First-principles data

Ru(0001) (bare) versus SiOCH, represented by methylated amorphous SiO₂ with 2.8 Si–CH₃ and 1.4 OH per nm², initial uptake of bis(ethylcyclopentadienyl)ruthenium after the inhibitor diethyl sulfide (100 Pa; a full layer wherever it stays), P_prec = 10 Pa by transition-state theory on optB88-vdW//r²SCAN+rVV10 (no better than guessing on published processes) (remark: r2SCAN+rVV10 missed its lab check on sticking probabilities; first steps on ideal surfaces, not a film's selectivity; one patch of a glass that a learned potential made; the limits are for a further step that takes 1 s or no time; the slab may have a lower form; this approach missed its lab check on selectivity; uptake on Ru(0001) is rough; uptake on SiOCH may be too high) -> lower limit of log10 of the uptake rate on Ru(0001) over that on SiOCH (150 °C) 6.0, upper limit of log10 of the uptake rate on Ru(0001) over that on SiOCH (150 °C) 9.7